Calculated properties

formula; system; functional; remark; mean effective co-ordination number of lanthanum; mean distance from La to its bonded neighbours [Å]; average Bader charge of La [e]; closest La···H contact distance [Å]; mean Δ(bond vector) far from dopants [Å]
unsupported 6-cation-layer slab model of the rutile (P42/mnm) TiO2 (110) surface; 2×1 cell, bare, doped with 1 La for Ti and 1 interstitial H per 38 Å² cell, dopants in the second cation layer; r2SCAN+rVV10; not checked against measurements; 6.1; 2.386; 2.18; 3.59; 0.02